amorphous InGaZnO4 (cooled at 270 K/ps), Ga atom (bonded to 4 O; 3.38 Å from the defect) at an O vacancy holding one H (charge +1; as H on metal; the missing O was bonded to 2 In, 1 Ga and 1 Zn; nearest metals In at 2.0 Å, Zn at 2.2 Å, In at 2.8 Å, Ga at 3.3 Å and Ga at 3.5 Å) by DFT-r2SCAN (remark: such values missed their lab check; a learned potential made the glass; includes a lasting rearrangement of the glass) → C_Q(⁷¹Ga) 26.6 MHz, quadrupole asymmetry parameter η 0.24
amorphous Ga2O3, Ga atom (bonded to 4 O and 1 H; to 4 O without the defect; 1.65 Å from the defect) at interstitial H (charge -1; as H on metal; nearest metals Ga at 1.6 Å, Ga at 1.7 Å, Ga at 2.5 Å, Ga at 2.6 Å and Ga at 3.2 Å) by DFT-r2SCAN (remark: such values missed their lab check; a learned potential made the glass; usually not the lowest form at this charge) → C_Q(⁷¹Ga) -16.1 MHz, quadrupole asymmetry parameter η 0.84
amorphous In-Ga-Zn-O (In:Ga:Zn = 1:3:2), Ga atom (bonded to 4 O and 1 H; to 4 O without the defect; 1.83 Å from the defect) at an O vacancy holding one H (charge +1; as H on metal; the missing O was bonded to 1 In, 1 Ga and 2 Zn; nearest metals Ga at 1.8 Å, Zn at 1.9 Å, In at 2.4 Å, Zn at 2.6 Å and Ga at 3.6 Å) by LAK on r2SCAN geometries (remark: such values missed their lab check; a learned potential made the glass) → C_Q(⁷¹Ga) 14.9 MHz
amorphous In-Ga oxide (In:Ga = 1:5), Ga atom (bonded to 5 O at 1.84 to 2.28 Å), defect-free, quenched sample 2 by HSE06 on r2SCAN geometries (remark: such values missed their lab check; a learned potential made the glass) → C_Q(⁷¹Ga) 20.1 MHz